DFT results

compound, space group, functional, remark, ΔE_f [eV/atom], measured
Mg2Zn3S5 (magnesium zinc sulfide), #160, DFT (LDA), doubtful: it includes the strain energy of another functional's geometry, -1.08, -
wolframite-type magnesium molybdate, -, DFT (LDA), -, -2.69, MgMoO4 (C2/m): formation enthalpy -329.9 kcal/mol (298 K)
Cu2InAlSe3S, P1, DFT-r2SCAN, -, -0.69, -
Pt3Si, C2/m, BEEF-vdW, -, -0.49, Pt3Si (phase not stated): formation enthalpy -211 kJ/mol (298 K)
Ag4Se3 (silver selenide), #141, DFT (LDA), doubtful: it includes the strain energy of another functional's geometry, 0.18, -
CaBi2S4, R-3m, PBEsol+D3, -, -1.03, -
Cd4 S1 Se2 Te1, #38, DFT (LDA), -, -0.50, -
In2 S3 Sb2 Se2 Te1, #6, HSE06+D3(BJ), -, -0.32, -
PdCo2Sn4 intermetallic, #166, DFT (LDA), doubtful: it includes the strain energy of another functional's geometry, -0.24, -
Y4N3 (yttrium nitride), #139, DFT-PBEsol, -, -1.55, -
Al4 As2 N1 P1, #6, vdW-DF3-opt2, doubtful: it includes the strain energy of another functional's geometry, -0.61, -
chalcopyrite copper gallium telluride, -, r2SCAN+rVV10+SOC, -, -0.31, "formation enthalpy -168.2 kJ/mol, or -0.4358 eV/atom"
CdSc2Ag intermetallic, #123, DFT (LDA), -, -0.34, -
MgHfZnGa intermetallic, #47, RPA@r2SCAN, -, -0.27, -
CdHg3Se4 (cadmium mercury selenide), #121, r2SCAN+D4+SOC, doubtful: it includes the strain energy of another functional's geometry, -0.38, -
HfZrBr8 (hafnium zirconium bromide), #3, r2SCAN+D3(BJ)-ATM, -, -1.81, -